crystal; symmetry; system; functional; result
Sn2PbSTe2; Cm; -; PBEsol; Γ-point frequency of the computational cell's topmost phonon branch 178.8 cm^-1
orthorhombic FeAs₂O; Pmc2₁; uniaxially strained by -2.4% along [100]; r2SCAN+D3(BJ); "Γ-point frequency of the computational cell's topmost phonon branch 571.6 cm^-1; maximum local spin moment 3.163 μ_B; elastic strain energy 4.323 meV atom⁻¹; uniaxial tensile stress (negative in compression) -3.054 GPa"